Computed values

Calculations on MgSbSe3 (R-3) with rev-vdW-DF2 yield a heat of formation of -0.5 eV atom⁻¹.